Simulation summary

When AlInN2 (P-4m2) is calculated with optB88-vdW, the volume is 13 Å³ per atom.

We ran r2SCAN+rVV10 on RuFeCaGe2 (I-4m2, No. 119) and found that its volume is 17 Å³ per atom.

We ran r2SCAN-L on GaHf2N (P6_3/mmc, No. 194) and found that its volume is 15 Å³ per atom.

When Ta2AlLuO8 (Cmmm, No. 65) is calculated with HSE06, the volume is 12 Å³ per atom.